{"formula": "Zr6CN2", "sg": "P-31m, trigonal", "case": "(10-10) slab, 19.6 Å film", "xc": "r2SCAN meta-GGA", "average nearest-neighbour interatomic distance [Å]": 2.233, "film thickness measured between the outermost atomic centers [Å]": 18.06, "minimum nearest-neighbour distance [Å]": 2.085}
{"formula": "In2Sc6O", "sg": "Fm-3m, cubic", "case": "(111) slab, 10.3 Å film", "xc": "r2SCAN meta-GGA", "average nearest-neighbour interatomic distance [Å]": 2.431, "film thickness measured between the outermost atomic centers [Å]": 7.851, "minimum nearest-neighbour distance [Å]": 2.205}
{"formula": "AlGa2B2As5", "sg": "R3m, rhombohedral", "case": "(11-20) slab, 7.5 Å film", "xc": "r2SCAN meta-GGA", "average nearest-neighbour interatomic distance [Å]": 2.229, "film thickness measured between the outermost atomic centers [Å]": 6.709, "minimum nearest-neighbour distance [Å]": 2.012}
{"formula": "AgYSi", "sg": "Pnma, orthorhombic", "case": "(001) slab, 11.9 Å film", "xc": "r2SCAN meta-GGA", "average nearest-neighbour interatomic distance [Å]": 2.724, "film thickness measured between the outermost atomic centers [Å]": 10.83, "minimum nearest-neighbour distance [Å]": 2.628}
{"formula": "InSc2N3", "sg": "P4/nmm, tetragonal", "case": "(100) slab, 9.6 Å film", "xc": "HSE06 hybrid DFT", "average nearest-neighbour interatomic distance [Å]": 2.157, "film thickness measured between the outermost atomic centers [Å]": 8.107, "minimum nearest-neighbour distance [Å]": 2.089}
{"formula": "NiF3", "sg": "R-3, rhombohedral", "case": "(11-20) slab, 9.6 Å film", "xc": "DFT (PBEsol)", "average nearest-neighbour interatomic distance [Å]": 1.811, "film thickness measured between the outermost atomic centers [Å]": 9.315, "minimum nearest-neighbour distance [Å]": 1.718}
{"formula": "CaZnPtGe2", "sg": "I-4m2", "case": "(100) surface, 8.3 Å film", "xc": "r2SCAN meta-GGA", "average nearest-neighbour interatomic distance [Å]": 2.580, "film thickness measured between the outermost atomic centers [Å]": 7.301, "minimum nearest-neighbour distance [Å]": 2.440}
{"formula": "P2WO8", "sg": "P-3m1, trigonal", "case": "2D sheet, 1 layer", "xc": "r2SCAN+rVV10", "average nearest-neighbour interatomic distance [Å]": 1.556, "height difference Δz between the highest and lowest atoms [Å]": 6.442, "lattice parameter along the a axis [Å]": 5.128}
{"formula": "Pt2FeV", "sg": "Pmmn, orthorhombic", "case": "(100) slab, 8.6 Å film", "xc": "DFT (PBEsol)", "remark": "doubtful", "average nearest-neighbour interatomic distance [Å]": 2.547, "film thickness measured between the outermost atomic centers [Å]": 6.464, "minimum nearest-neighbour distance [Å]": 2.503}
{"formula": "Bi2AcLi3", "sg": "P-3m1, trigonal", "case": "(11-20) slab, 7.1 Å film", "xc": "HSE06 hybrid DFT", "average nearest-neighbour interatomic distance [Å]": 2.899, "film thickness measured between the outermost atomic centers [Å]": 4.959, "minimum nearest-neighbour distance [Å]": 2.765}
{"formula": "Zr6N2O", "sg": "Pnnm, orthorhombic", "case": "(001) slab, 19.5 Å film", "xc": "r2SCAN meta-GGA", "average nearest-neighbour interatomic distance [Å]": 2.230, "film thickness measured between the outermost atomic centers [Å]": 17.99, "minimum nearest-neighbour distance [Å]": 2.070}
{"formula": "orthorhombic perovskite ScNdO3", "case": "(001) slab, 11.1 Å film", "xc": "DFT (PBEsol)", "average nearest-neighbour interatomic distance [Å]": 2.097, "film thickness measured between the outermost atomic centers [Å]": 9.889, "minimum nearest-neighbour distance [Å]": 1.965}